(001) Ir₈Rh₂Co surface [C2/m], thickness t = 5.8 Å | HSE06 | magnetization M 0.89 μB/atom
(100) FePdP surface [P4/nmm], thickness t = 5.4 Å | r²SCAN+rVV10 | magnetization M 0.78 μB/atom
epsilon-FeSi [P213], (001) surface, 4.4 Å film | r2SCAN | magnetization M 1.08 μB/atom
(100) Zr₂VSi₂ surface [P4/mbm], thickness t = 13.3 Å | r2SCAN | magnetization M 0.44 μB/atom